DFT results

Compound	Space group	Case	Theory	Remark	Result
wurtzite GaN	P63mc	As on N's site next to As on N's site, charge +1, spin 1/2, about Cs symmetry, nucleus: Ga with 4 N at 1.93 to 1.95 Å, 5.05 Å from the atom with the most spin, mean of 2 alike	PBEsol on HSE06 geometries	-	quadrupole coupling eQVzz/h of ⁶⁹Ga -5.66 MHz; net spin on the atom (in its Voronoi cell) 0.006 electrons
SiC	P63mc	interstitial O at the Si core of the basal 30° Shockley partial, 4H polytype, Burgers vector 1/3⟨1-100⟩, line along ⟨11-20⟩, glide plane (0001), core structure: glide set, with its core atoms paired along the line, one defect per 12.3 Å of line	r2SCAN	this method missed its lab check in Si	binding energy to the dislocation (positive if they attract, charge 0) 2.71 eV
reaction Ru(EtCp)2* → Ru(cyclo[C(CHCH3)CHCHCHCH])(EtCp)* + H* on Al-terminated RuAl(100) precovered with 14.9 Al per nm²	-	A = 1.61 nm²	RPBE//rev-vdW-DF2	the barrier may be too high, as the path starts above the reactants' lowest state; the layer is metastable; only an estimate, as no saddle converged	energy of the transition state relative to the gas-phase reactant 2.12 eV; energy of the transition state less that on the clean surface, both relative to the gas 0.30 eV
saddle point for the gas-phase WO(NH$_{2}$)$_{2}$Cl$_{2}$ + NH$_{3}$ → WO(NH$_{2}$)$_{3}$Cl + HCl protonolysis reaction	-	singlet-state reaction	ωB97X-D3(BJ)	-	H-Cl distance (forming bond) 1.44 Å; H-Cl Mayer bond order (forming bond) 0.69
Co-site Si at the commensurate B20 CoSi(001)/TiN(111) heterointerface, N-terminated on the TiN side	-	1 antisite/1.15 nm², 6:15 surface-cell match, twist angle 0°, strain in TiN of 1.5% and -2.4%	r2SCAN	not checked against measurements; an idealized interface, with no sites tried inside the TiN; r2SCAN probably overstates its magnetism; may not be fully relaxed; the host has moments that may be an artifact; the interface was relaxed in a higher electronic state	segregation energy from a substitutional site in bulk CoSi (negative if bound) (most stable site) -2.70 eV
Ge-O bond breaking by acid hydrolysis (H$_{3}$O⁺, aqueous) in the Ge(OH)$_{3}$-OGe(OH)$_{3}$ cluster model of GeO$_{2}$	-	etchant 1 mol dm⁻³, 1 additional explicit solvent water, associative mechanism	ωB97M-V/SMD//B3LYP-D4	this method missed its lab check; with so few waters the separated reactants lie too high, so the etchant seems too reactive	Gibbs energy of the reactant complex relative to the separated reactants (25 °C) 16.7 kJ/mol; Gibbs energy of the first transition state relative to the separated reactants (Ge-O forms, 25 °C) 28.7 kJ/mol; Gibbs energy of the first intermediate relative to the separated reactants (adduct, 25 °C) 26.9 kJ/mol; Gibbs energy of the second transition state relative to the separated reactants (H transfer, 25 °C) 43.6 kJ/mol; Gibbs energy of the second intermediate relative to the separated reactants (adduct, 25 °C) 35.1 kJ/mol; Gibbs energy of the third transition state relative to the separated reactants (Ge-O breaks and H transfer, 25 °C) 50.5 kJ/mol
anatase cell of 16 TiO$_{2}$ units with 1 Zn and 2 Ta occupying Ti positions	-	lowest-energy configuration found, relaxed to zero stress, space group P$\bar{4}$m2, parent anatase axes with a ≤ b	LDA	the same calculation in PBEsol on the r2SCAN+rVV10 structure missed its lab check	optical permittivity along a 6.53; optical permittivity along b 6.53; optical permittivity along c 5.88
bare (0001)-oriented titanium surface	-	ordered monolayer of the amine C12H27N (R-NH2 → RNH2*, R = dodecyl), grafting density 5.39 molecules/nm², 2 per simulation cell	optB88-vdW on rev-vdW-DF2 geometries	not checked against measurements; r2SCAN+rVV10's magnetism here may be an artefact; noisy by about 0.05 eV	work function of the uncoated surface 4.58 eV
otherwise clean GaAs(001)-c(4×4)β	-	reaction C(CH3)3* → H* + CH2C(CH3)2(g) (β-hydride elimination; the group's β H atom goes to a surface As atom that is two bonds from its site) at the two atoms of one dimer (As-C(CH3)3 and bare As), at the center dimer of a dimer block, 1.28 nm² supercell	RPBE//r²SCAN+rVV10	not checked against measurements; a higher saddle may lie on the way; other bonds change too; the saddle covers only part of the step	reverse barrier (from the adsorbed products) 0.45 eV
Al(CH3)2Cl adsorbed on Al-terminated γ-TiAl(110) precovered with 3.7 CH3CH(CH3)O per nm²	-	A = 1.37 nm²	RPBE//rev-vdW-DF2	the same calculation in rev-vdW-DF2 missed its lab check on clean surfaces; an adsorbed state may be short-lived; the search may have missed a lower arrangement of the layer; it binds differently on the clean surface	change in adsorption energy from the clean surface (positive if weaker) 0.92 eV
5-layer stack of BN in Ab Bc Ab Ca Ac stacking	-	stacking written from the bottom layer up, anion sites capitalized	optB86b-vdW	not checked against measurements; this method probably binds layers somewhat too strongly	interlayer binding energy (per interface) 25.49 meV/Å²
In-Ga-Zn oxide (amorphous, 5:1:3 metal atomic ratio)	-	24 Zn atoms, defect-free, melt-quenched sample 5	r2SCAN	such values missed their lab check; a learned potential made the glass	mean size of the quadrupole coupling C_Q of ⁶⁷Zn (over all) 20.2 MHz; mean size of the quadrupole coupling C_Q of ⁶⁷Zn (over the 17 bonded to 4 O) 21.0 MHz; mean size of the quadrupole coupling C_Q of ⁶⁷Zn (over the 7 bonded to 5 O) 18.3 MHz
ZnF2(110)	-	ligand transfer F* + AlCl(CH3)2 → CH3* + AlFCl(CH3), which hands CH3 to a top Zn atom (originally bonded to 5 F), 1.65 nm² cell	HSE06-D3(BJ)//r²SCAN+rVV10	not checked against measurements	energy of the most strongly bound state found (relative to the separated reactants) -2.42 eV; reaction energy (from the most strongly bound state found to the separated products) 2.74 eV
hydroxylated wurtzite ZnO(0001) surface with a bridging OH density of 5.6 nm⁻²	-	reaction OH* + NH3 → NH2* + H2O (surface group's replacement), surface supercell of 1.08 nm²	r²SCAN+rVV10	not checked against measurements; the polar slab has an unscreened field; the product isn't quite the equation's	activation barrier (from the adsorbed state) 0.41 eV; transition-state energy (relative to the separated reactants) -0.71 eV; reverse barrier (from the adsorbed products) 0.00 eV; overall barrier (largest rise from any state to a later one, desorption included) 1.54 eV
zircon (ZrSiO$_{4}$)	-	H$_{\mathrm{i}}$-V$_{\mathrm{O}}$ complex, charge 0, spin 1/2, about Cs symmetry, nucleus: Si with 4 O at 1.63 Å, 3.62 Å from the atom with the most spin	DD-PBE0 on HSE06 geometries	this charge is never the stable one; the isotropic part lacks core polarization	isotropic ²⁹Si hyperfine coupling a -33.3 MHz; axial ²⁹Si hyperfine coupling b (A∥ = a + 2b) -0.83 MHz
reaction MoH2Cp2* → MoHCp2* + H* on Si-terminated tetragonal MoSi2(112) precovered with 6.1 Cl per nm²	-	A = 1.65 nm²	harmonic transition-state theory on r²SCAN+rVV10//rev-vdW-DF2	the same calculation in rev-vdW-DF2 missed its lab check on clean surfaces' barriers; the surface itself rearranges; includes a transfer of charge that depends on the cell, and is probably overstated; the layer rearranges into a higher form than its reference, and a lower one may exist; the search may have missed a lower arrangement of the layer; may include a further rebuilding of the surface; getting through the layer probably has a higher barrier; may be too fast, as any rise to the separated fragments isn't counted	log10 of the forward rate constant in s⁻¹ (200 °C) 8.1; log10 of the forward rate constant in s⁻¹ (300 °C) 8.8; log10 of the forward rate constant in s⁻¹ (400 °C) 9.2